First-principles data

Task: estimate the LDA on r²SCAN+rVV10 geometries result for a short-circuited SrNbO$_3$/PbZr$_{0.5}$Ti$_{0.5}$O$_3$/SrNbO$_3$ (001) capacitor with a tetragonal P4mm film and NbO$_2$-terminated electrodes (17 cation planes thick, ending in PbO, ordered alloy, cubic perovskite SrNbO3 strained to fit the film, abrupt single-domain model) (remark: the same calculation in HSE06 missed its lab check; sensitive to spin; carriers spilled into the film in r2SCAN+rVV10, so barriers and fields reflect a pinned band edge, not the interface).
Answer: Φ$_n$ (P pointing away from the interface) 0.09 eV, n-type SBH (polarization into the interface) -0.38 eV, hole SBH at the interface on the tail side of the polarization vector 2.26 eV and hole barrier height for polarization directed toward the interface 2.73 eV